First-principles data

N-site O at the (10-11) twin boundary in TaN (WC structure type) (1 solute atom per 0.90 nm²) was studied in DFT-PBEsol (remark: not checked against measurements), where its segregation energy at the most stable site, relative to a substitutional site in bulk TaN (negative = favorable segregation) equals -0.65 eV.